First-principles data

AlSbF$_6$ [R$\bar{3}$] was studied in r2SCAN meta-GGA, where its ρ equals 4.03 g cm⁻³, its E$_{hull}$ (compound itself excluded from the hull) equals 107 meV/atom and its cohesive energy equals 4.49 eV atom⁻¹. MgH$_2$SO$_4$F$_2$ [C2/c] was studied in r2SCAN+rVV10, where its ρ equals 2.34 g cm⁻³, its E$_{hull}$ (compound itself excluded from the hull) equals 53 meV/atom and its cohesive energy equals 4.25 eV atom⁻¹. Within r2SCAN meta-GGA, SrMnGeSi [I$\bar{4}$m2] is found to have a ρ of 4.76 g cm⁻³, an E$_{hull}$ (compound itself excluded from the hull) of 66 meV/atom, a cohesive energy of 3.85 eV atom⁻¹ and a DOS at E$_F$ of 0.25 per eV per atom. Within r2SCAN meta-GGA, ScMgPt [Pnma] is found to have a ρ of 7.72 g cm⁻³, an E$_{hull}$ (compound itself excluded from the hull) of -38 meV/atom, a cohesive energy of 4.76 eV atom⁻¹ and a DOS at E$_F$ of 0.48 per eV per atom. kalsilite (KAlSiO4) [P63] was studied in r2SCAN meta-GGA, where its ρ equals 2.61 g cm⁻³, its E$_{hull}$ (compound itself excluded from the hull) equals -52 meV/atom and its cohesive energy equals 5.95 eV atom⁻¹. In the lab, KAlSiO4 (P63) shows a density of 2.61 g/cm³ (kalsilite). MnGaGe [P4/nmm] was studied in r2SCAN+rVV10, where its ρ equals 7.10 g cm⁻³, its E$_{hull}$ (compound itself excluded from the hull) equals 37 meV/atom, its cohesive energy equals 3.65 eV atom⁻¹ and its DOS at E$_F$ equals 0.56 per eV per atom. Within r2SCAN meta-GGA, YCo$_2$ [P6/mmm] is found to have a ρ of 6.51 g cm⁻³, a cohesive energy of 4.64 eV atom⁻¹ and a DOS at E$_F$ of 0.264 per eV per atom. Within r2SCAN meta-GGA, BaFeO$_3$ [C2/m] is found to have a ρ of 6.19 g cm⁻³, an E$_{hull}$ (compound itself excluded from the hull) of 11 meV/atom and a cohesive energy of 5.30 eV atom⁻¹. Experimentally, BaFeO3 (perovskite type) has a density of 6.303 g/cm³ (X-ray cell volume). Within DFT (PBEsol), La$_3$Y$_4$Th$_4$ [I4/mmm] is found to have a ρ of 8.16 g cm⁻³ and a DOS at E$_F$ of 1.62 per eV per atom. Li$_2$GeO$_3$ [C2/m] was studied in r2SCAN meta-GGA, where its ρ equals 4.45 g cm⁻³, its E$_{hull}$ (compound itself excluded from the hull) equals -42 meV/atom and its cohesive energy equals 4.73 eV atom⁻¹. As measured, Li2GeO3 (orthorhombic, Cmc21) has a density of 3.53 g/cm³. CsFeZrTe$_3$ [Cmcm] was studied in r2SCAN+rVV10, where its ρ equals 5.74 g cm⁻³, its cohesive energy equals 4.08 eV atom⁻¹ and its DOS at E$_F$ equals 0.379 per eV per atom. Y3Pd2PtAl3 [P-62m] (no spin) was studied in r2SCAN meta-GGA, where its ρ equals 7.04 g cm⁻³, its cohesive energy equals 5.12 eV atom⁻¹ and its DOS at E$_F$ equals 0.66 per eV per atom. CuNb2S4 [Pmc21] was studied in r2SCAN+rVV10, where its ρ equals 4.96 g cm⁻³, its E$_{hull}$ (compound itself excluded from the hull) equals -25 meV/atom, its cohesive energy equals 5.42 eV atom⁻¹ and its DOS at E$_F$ equals 0.34 per eV per atom. Within r2SCAN meta-GGA, Cr$_7$Ni$_2$Sb$_8$ [P1] is found to have a ρ of 7.08 g cm⁻³, a cohesive energy of 3.26 eV atom⁻¹ and a DOS at E$_F$ of 0.414 per eV per atom. Within r2SCAN meta-GGA, Rb2Zn2W3O12 [R3] is found to have a ρ of 5.45 g cm⁻³, an E$_{hull}$ (compound itself excluded from the hull) of 55 meV/atom and a cohesive energy of 5.46 eV atom⁻¹. Within r2SCAN meta-GGA, LiMgZrN$_2$ [P3m1] is found to have a ρ of 4.60 g cm⁻³, a cohesive energy of 4.80 eV atom⁻¹ and a DOS at E$_F$ of 0.25 per eV per atom.